Calculated properties

1. gaseous Hf(vinyl)(NMe2)3⁻, doublet, anion of: tris(dimethylamido)(vinyl)hafnium: ωB97X-D3(BJ) (remark: the ion is at best metastable) widest N–Hf–N angle 111 deg